DFT results

compound & symmetry & case & theory & result \\
\hline
In2CO & P4/mmm & +2% biaxial strain in the (001) plane & PBE+D4 & density of states within about 0.2 eV of the Fermi level 0.161 states/eV per atom; mean Fermi velocity 7.357 10⁵ m/s \\
rhombohedral AlTi & R3̄m & - & DFT-PBE & density of states within about 0.2 eV of the Fermi level 1.085 states/eV per atom \\
tetragonal MnNi₄Ge₃ & I4/mmm & fixed Ni₄MnCu₃ cell & DFT-PBE & density of states within about 0.2 eV of the Fermi level 0.834 states/eV per atom; spin polarisation near the Fermi level -27.85 %; largest spin moment on one atom 2.665 μB \\
trigonal WHf₂SiC₄ & P3m1 & P = 6 GPa & rSCAN & density of states within about 0.2 eV of the Fermi level 0.365 states/eV per atom \\